Calculated properties

According to PET-MAD-S 1.6 (machine-learned potential), ordered In0.5Ga0.5P0.5As0.5 (space group R3m, #160) (+1.5% biaxial strain in the (0001) plane, other dimensions held) (remark: without LO-TO splitting) has a highest zone-center phonon of 312 cm⁻¹.
According to PET-OMat-S (machine-learned potential), Fe2Co4GePb (space group P4/mmm, #123) (remark: without LO-TO splitting) has a highest zone-center phonon of 264 cm⁻¹.